First-principles data

| crystal | system | method | remark | 1σ site-to-site variation in the vertical trap level above EV, charge state change -2 to -3 [eV] |
|---|---|---|---|---|
| amorphous HfSiO4 | Ga on Si's site | HSE06 | this method missed its lab check; a learned potential made the glass; only 3 of 6 sites gave a value; often inside a band | 0.36 |